DFT results

MgLaAuGe2 [I-4m2] was studied in LDA (VWN), where its density of states within about 0.2 eV of the Fermi level equals 0.533 states/eV per atom.